Computed values

gas-phase reaction Al(N(CH3)2)2Br → Al(N(CH3)2)(CH3N)Br + CH3 by CCSD(T)//PBE0-D3(BJ) (remark: not checked against measurements) => molar reaction enthalpy at 298 K 364.6 kJ mol⁻¹
gas-phase reaction SiBr(CH3)3 → Si(CH3)3 + Br by r²SCAN+rVV10//PBE0-D3(BJ) (remark: not checked against measurements) => molar reaction enthalpy at 298 K 413.6 kJ mol⁻¹